weberite Pb2Sb2O7 (space group Ima2, #46) was studied in r²SCAN, where its rms displacement at 298 K (O, a) equals 0.096 Å, its rms displacement at 298 K (O, b) equals 0.092 Å and its rms displacement at 298 K (O, c) equals 0.086 Å.

BaVN2 (space group Cmce, #64) was studied in r²SCAN, where its rms displacement at 298 K (Ba, a) equals 0.097 Å, its rms displacement at 298 K (Ba, b) equals 0.091 Å, its rms displacement at 298 K (Ba, c) equals 0.086 Å, its rms displacement at 298 K (V, a) equals 0.077 Å, its rms displacement at 298 K (V, b) equals 0.076 Å and its rms displacement at 298 K (V, c) equals 0.072 Å.

Within r²SCAN, Ho2Te4O11 (space group C2/c, #15) is found to have a rms displacement at 298 K (O, a) of 0.091 Å, a rms displacement at 298 K (O, b) of 0.096 Å and a rms displacement at 298 K (O, c) of 0.103 Å.

Na2TcBr6 (space group P21/c, #14) was studied in r2SCAN+rVV10, where its rms displacement at 298 K (Na, a) equals 0.192 Å, its rms displacement at 298 K (Na, b) equals 0.180 Å, its rms displacement at 298 K (Na, c) equals 0.233 Å, its rms displacement at 298 K (Tc, a) equals 0.130 Å, its rms displacement at 298 K (Tc, b) equals 0.121 Å and its rms displacement at 298 K (Tc, c) equals 0.122 Å.